First-principles data

Compound	Space group	Case	Functional	Remark	Result
dissociation of adsorbed Rh(C₂H₄)(acac) into adsorbed Rh(C₂H₄) and adsorbed acetylacetonate on the (211) surface of Rh	-	acac: acetylacetonate	optB88-vdW//rev-vdW-DF2	the same calculation in rev-vdW-DF2 missed its lab check	forward barrier Ea,fwd, referenced to the adsorbed reactant 0.32 eV
Nb	-	-	r2SCAN + Boltzmann transport with electron-phonon scattering	this method missed its lab check on Hall coefficients for a constant mean free path; the phonons aren't converged	low-field Hall coefficient R0 at T = 295 K 0.823 ×10⁻¹⁰ m³/C; phonon-limited Hall mobility μH at 295 K 4.2 cm²/(V s)
interstitial H in amorphous InGaZnO4	-	charge +1, as a hydroxyl whose O is bonded to Ga at 1.89 Å, Zn at 2.01 Å, with the next O 2.13 Å from H	r2SCAN	a learned potential made the glass; this method's wavenumbers just missed their lab check	harmonic wavenumber of the O–H stretching mode 3640 cm-1; oxygen–hydrogen bond length 0.971 angstrom; Bader net charge on hydrogen 0.58 e
amorphous In-Ga-Zn oxide (In:Ga:Zn = 10:1:1)	-	O atom (bonded to 3 In and 1 Ga; 3.21 Å from the defect) at interstitial H (charge +1; as a hydroxyl; nearest metals In at 2.6 Å, In at 2.7 Å, In at 2.7 Å, Ga at 2.9 Å and In at 3.0 Å)	r2SCAN	such values missed their lab check; a learned potential made the glass	¹⁷O quadrupole coupling C_Q (eQV_zz/h) -2.33 MHz; EFG tensor asymmetry 0.20
Br1 Mo3 S3	No. 148	geometry optimized at the r²SCAN level	LAK + Boltzmann transport with a constant mean free path	the same calculation in r2SCAN missed its lab check	Hall carrier concentration nH at 295 K (from the magnitude of the mean RH) 2.91 ×10²² cm⁻³; μ_Hall/ℓ (T = 295 K, MFP ℓ in nm) 0.573 cm²/(V s)
ferroelectric LiTaO3	R3c	interstitial Mg, in the growth that favours it most, with chemical potentials relative to the elements of -1.58 eV for Mg	r2SCAN with HSE06 band edges	a lower state may be missing; not checked against measurements	formation energy (charge +1, Fermi level at VBM) -2.70 eV
HfSiO4	I41/amd	B on Si's site next to F on O's site, charge 0, Cs symmetry, local vibrational mode: the 3rd highest of 3, in a phonon gap	HSE06 at r2SCAN's lattice	its lab check passed, but had no case like this	harmonic wavenumber ν̃ 728 cm-1
wurtzite Al₀.₆₇Sc₀.₃₃N alloyed with Ga at 25% of the cation sites	-	zero external stress, random alloy modelled by one Al₂₀Sc₁₆Ga₁₂N₄₈ SQS	r2SCAN	the same calculation in r2SCAN+rVV10 missed its lab check	kt^2 14.6 %
Cu lattice-matched in-plane to an Ni(111) substrate	-	3-layer film	r2SCAN+rVV10	-	WF 5.06 eV; shortest distance between the first layer and substrate Ni atoms 2.49 angstrom; first-layer Bader charge per atom 0.01 e; magnitude of the topmost atomic layer's Hirshfeld magnetic moment per atom (spin only) 0.00 Bohr magnetons; d-band center of the topmost atomic layer (EF = 0) -2.71 eV
HfO₂ in the orthorhombic Pbcn structure	-	epitaxially strained to the (001) plane of the polar phase at 0% biaxial strain, in its own lowest-energy orientation	r2SCAN+rVV10	-	mean atomic charge of Hf from Bader analysis 2.75 e; mean atomic charge of O from Bader analysis -1.37 e
otherwise Cl-terminated Ge(001)-(2×1)	-	reaction Si2H6(g) → Si2H5* + H* (dissociative adsorption) at the two atoms of one dimer (bare Ge and bare Ge), slab model with a 2.56 nm² lateral cell	r2SCAN+rVV10	-	d_Si-Ge (new bond, final state) 2.40 angstrom; d_H-Ge (new bond, final state) 1.53 angstrom
gas-phase dissociative ionization e⁻ + Ni(CO)2(NMe3) → Ni(CO)(NMe3)⁺ + CO + 2 e⁻	-	-	r2SCAN-D4//ωB97X-D3(BJ)	not checked against measurements; the double hybrid and the other functionals disagree	thermodynamic threshold energy at 0 K 8.29 eV
Ga1 N1	-	Mg_Ga-V_N, q = +1, S = 1/2, approximate Cs symmetry	DD-PBE0 on HSE06 geometries	this charge is never the stable one	total gallium spin population 0.54 electrons; total magnesium spin population 0.12 electrons; total nitrogen spin population 0.34 electrons
gas-phase dissociation GeMe3(CF3) → GeMe3 + CF3	-	-	PBE0-D3(BJ)//ωB97X-D3(BJ)	not checked against measurements	bond strength (BDE, 0 K) 3.37 eV
bare Mo(110)	-	C atom (bonded to 3 H and Si; one of 3 alike) of intact adsorbed SiMe3(NEt2), coverage 0.89 per nm²	PBEsol ΔSCF on r2SCAN+rVV10 geometries	not checked against measurements	core-level C 1s binding-energy shift (relative to C bonded to 3 H and Si in gaseous SiMe3(NEt2), after adding the adsorbate-free surface's work function) -0.66 eV
β-Si₃N₄	-	C_N-P_Si, charge -1, spin 1/2, on the N site with 3 Si at a mean 1.74 Å, about Cs symmetry, nucleus: N with 2 Si at 1.68 to 1.71 Å and 1 P at 1.82 Å, 1.82 Å from the atom with the most spin, mean of 2 alike	r2SCAN on HSE06 geometries	this charge is never the stable one	¹⁴N quadrupole coupling constant e²qQ/h -2.43 MHz; net spin within the atom's Voronoi cell 0.156 electrons
3C-SiC	No. 216	Ru_Si center, ground-state configuration in each charge state	HSE06	not checked against measurements	thermodynamic transition level ε(+1/0) relative to the valence band maximum at a hydrostatic volumetric strain of -1.5% 0.818 eV; thermodynamic transition level ε(+1/0) relative to the valence band maximum at a hydrostatic volumetric strain of +1.5% 0.780 eV; thermodynamic transition level +1/0 above the valence band edge for -2% biaxial strain on (001), in the most stable defect orientation 0.793 eV; thermodynamic transition level +1/0 above the valence band edge for +2% biaxial strain on (001), in the most stable defect orientation 0.641 eV; defect level E(+1/0) − Ev in the most stable orientation, uniaxially stressed along [110] to -1% strain 0.751 eV; defect level E(+1/0) − Ev in the most stable orientation, uniaxially stressed along [110] to +1% strain 0.756 eV
amorphous multicomponent oxide with In, Ga and Zn cations in a mole ratio of 1:3:2	-	O atom (bonded to 2 Ga and 1 Zn; 2.83 Å from the defect) at interstitial H (charge -1; as H on metal; nearest metals Ga at 1.6 Å, Zn at 1.8 Å, Ga at 3.0 Å, Ga at 3.3 Å and Zn at 3.4 Å)	r2SCAN	not checked against measurements; a learned potential made the glass; usually not the lowest form at this charge; without the cell's charged background, about 0.2 eV higher per unit of positive charge; with the core hole its sign may differ	initial-state contribution to the O 1s binding energy shift from the average over O atoms in the defect-free film -0.23 eV; O 1s BE shift (initial state only, same atom, defective minus pristine) -0.01 eV
Li3 Pb1	No. 225	geometry optimized at the r²SCAN level	HSE06 + Boltzmann transport with a constant mean free path	the same calculation in r2SCAN missed its lab check	low-field Hall coefficient R0 at T = 295 K 2.46 ×10⁻¹⁰ m³/C
[TiOCl₃(OH)]2− in water	-	distorted square-pyramidal geometry, singlet state	B3LYP-D4/C-PCM with no outer waters	-	minimum Ti–Cl bond length 2.417 angstrom; largest titanium–chlorine bond distance 2.478 angstrom; length of the terminal Ti–oxo bond 1.656 angstrom; Ti–O distance to the hydroxido ligand 1.920 angstrom
B2 Cr1 Ta2	No. 127	geometry optimized at the r²SCAN level	LAK	-	ρ₀λ product along a (constant mean free path approximation) 33.0 ×10⁻¹⁶ Ω m²; resistivity–mean free path product for transport along c, constant-λ approximation 23.9 ×10⁻¹⁶ Ω m²; resistivity-mean free path product ρλ in the constant-λ approximation (from the orientationally averaged conductivity) 29.3 ×10⁻¹⁶ Ω m²
4-layer stack of GaS in AbbA BccB CaaC AbbA stacking	-	anion positions in capital letters, lowest atomic plane first	optB86b-vdW	not checked against measurements	calculated band gap 1.78 eV
bare TiN(100)	-	reaction triazole → C2H3N3* (with its ring open; triazole = 1,2,4-triazole), 1.16 nm² cell	rev-vdW-DF2//r2SCAN+rVV10	not checked against measurements	energy change of reaction from isolated reactants to adsorbed products -1.67 eV
reaction Ir(acac)3* → Ir(acac)2* + acac* on Ir(111) precovered with 1.2 acac per nm²	-	1.61 nm² cell, acac: acetylacetonate	RPBE//rev-vdW-DF2	the barrier may be far too high, as the path may not begin at the reactant's lowest pose; any barrier to entering the layer is left out; DFT didn't follow the whole path	transition-state energy referenced to the vapor-phase reactant 4.19 eV
Si(111), with one H on each top Si atom, after replacing 5.2 H per nm² by F	-	removal of one surface atom as SiF4(g), 1.15 nm² cell	RPBE//r2SCAN+rVV10	not checked against measurements; an upper bound	removal energy at the easiest site found, with any ligands taken from the surface 4.25 eV
[SbF₅(H₂O)] in aqueous solution	-	oct., spin mult. 1	B3LYP-D4/C-PCM with no outer waters	-	d(Sb–F) 1.920 angstrom; antimony–water bond length 2.119 angstrom
strained Si₀.₅Ge₀.₅(001)-(2×1):Cl, lattice-matched in plane to Si (strain −2.0%)	-	reaction SiCl2(g) + Cl* → SiCl3* (insertion in a surface bond) at a surface Si atom, slab model with a 2.36 nm² lateral cell	r2SCAN+rVV10	not checked against measurements; one random arrangement of the alloy	adsorption energy before reaction (negative if bound) -0.31 eV; ΔE_rxn from the separated reactants to the product -1.70 eV
low-cristobalite SiO₂ (101) facet terminated by single silanols at 4.9/nm²	-	surface O atom (bonded to Si, and to Hf of the adsorbate; 0.3 Å below the adsorbate-free surface's top heavy atom) beside the adsorbed product of the step O-HfCl2(OH)* + H2O → O-HfCl(OH)2* + HCl (earlier: HfCl4 binds at O-H and loses Cl as HCl, then H2O replaces the grafted group's Cl with OH, releasing HCl), adsorbed at an areal density of 0.61/nm²	r2SCAN on r2SCAN+rVV10 geometries	the product may have lower forms	Bader charge on O in the ground state -1.44 e; Bader charge on core-ionised O, counting the hole's positive charge -0.82 e
native oxide of Co metal (wurtzite CoO(0001) model, 5.7 bridging OH groups per nm²)	-	reaction [C6H6N]* + Hf(NMe2)4 → NMe2* + [C6H6N]Hf(NMe2)3 (Hf(NMe2)4 = tetrakis(dimethylamido)hafnium) at a full inhibitor layer of aniline (bound by aniline + OH* → C6H6N* + H2O; 3.6 per nm²), less one molecule per cell,, 1.40 nm² periodic slab, gas held at 10 Pa	transition-state theory on HSE06-D3(BJ)//r2SCAN+rVV10	not checked against measurements; in the adsorbed product the ligand only bridges to the surface; with estimated vibrations	Arrhenius activation energy for product desorption into the gas phase at 250 °C 1.28 eV; log10 of the first-order rate constant for desorption of the gaseous product in s⁻¹ at 250 °C 8.7
Mo/N-terminated β-Mo₂N(001) with adsorbed Mo(C₆H₆)₂(NH₃)	-	-	rev-vdW-DF2	-	C-H bond length of the adsorbed species 1.15 angstrom; length of the longest C-C bond within the adsorbed species 1.50 angstrom; Mo-N bond length of the adsorbed species 2.31 angstrom
Sn at the Cu(111)/TaN(0001) coincidence interface with N-terminated WC-type TaN	-	solute at an Cu site, 0.8 Å from the interface plane, 0.66 nm² of interface per solute atom, matching 4:3 surface unit cells, rotated 30°, TaN at -0.6% and -0.6% strain	r2SCAN	not checked against measurements; an idealized interface, with no sites tried inside the TaN	segregation energy from substitutional solution in bulk copper (negative when the solute is bound) 0.51 eV
SiF3I adsorbed on Si-terminated PtSi(011) (axes b < a < c)	-	-	rev-vdW-DF2	this method missed its lab check	adsorption energy E_ads (negative = bound) -0.34 eV; formation energy referenced to gas-phase HF, SiH₄, HI and H₂ -4.76 eV